* Ta₄SiSe₈ (space group No. 216): r2SCAN total DOS at the Fermi energy calculated with SOC 0.60 per eV per atom
* Y6BiP4 (space group Cmcm): r2SCAN+rVV10 total DOS at the Fermi energy calculated with SOC 0.35 per eV per atom
* KIr4O8 (space group I4/m): r2SCAN total DOS at the Fermi energy calculated with SOC 0.37 per eV per atom, atomisation energy per atom including spin-orbit effects 4.81 eV atom⁻¹
* Pd12Pt3Ag (space group P4/mmm): r2SCAN total DOS at the Fermi energy calculated with SOC 1.40 per eV per atom
* Hf4SnC2Te (space group P-6m2): r2SCAN total DOS at the Fermi energy calculated with SOC 0.29 per eV per atom
* CrNiPt₆ (space group No. 123): r2SCAN total DOS at the Fermi energy calculated with SOC 1.31 per eV per atom, atomisation energy per atom including spin-orbit effects 5.08 eV atom⁻¹
* K₃Sr₃OsO₈ (space group No. 166): r2SCAN total DOS at the Fermi energy calculated with SOC 0.27 per eV per atom
* Ba₈NiAu₂ (space group No. 12): r2SCAN total DOS at the Fermi energy calculated with SOC 0.85 per eV per atom
* TaGeSi (space group No. 153): r2SCAN total DOS at the Fermi energy calculated with SOC 0.38 per eV per atom
* Cs2KTl2Br7 (space group I4/mmm): r2SCAN+rVV10 total DOS at the Fermi energy calculated with SOC 0.19 per eV per atom
* PdCuAu (space group No. 63): r2SCAN total DOS at the Fermi energy calculated with SOC 0.30 per eV per atom
* TiPd₁₂Au₃ (space group No. 123): r2SCAN total DOS at the Fermi energy calculated with SOC 1.03 per eV per atom
* Cs₃Sn₂I₉ (space group No. 164): r2SCAN+rVV10 total DOS at the Fermi energy calculated with SOC 0.06 per eV per atom
* Rb₃La₂PaS₆ (space group No. 12): r2SCAN+rVV10 total DOS at the Fermi energy calculated with SOC 0.58 per eV per atom
* CuIrTe₄ (space group No. 12): r2SCAN+rVV10 total DOS at the Fermi energy calculated with SOC 0.41 per eV per atom
* Y5Ga2Bi2 (space group Cmce): r2SCAN+rVV10 total DOS at the Fermi energy calculated with SOC 0.27 per eV per atom